First-principles data

Y4SeS2 in R-3m, (11-20) surface, 7.7 Å film / BEEF-vdW (remark: doubtful: it includes the strain energy of another functional's geometry) / surface energy: 1.04 J/m2
AcNaPb2S4 in No. 139, (100) surface, slab thickness = 11.8 Å / HSE06 / surface energy: 0.27 J/m2